Simulation summary

[r2SCAN + spin-orbit coupling] KNaAg2Se2 (P-3m1): spin splitting ΔE_VB = 0.00 meV, k-linear spin-splitting coefficient of the valence band = 0.00 eV Å, magnitude of the conduction-band spin splitting = 0.00 meV, spin-splitting coefficient α_CB = 0.00 eV Å
[r2SCAN + spin-orbit coupling] Sr(NO2)2·H2O (P2_1, #4): spin splitting ΔE_VB = 0.00 meV, magnitude of the conduction-band spin splitting = 0.00 meV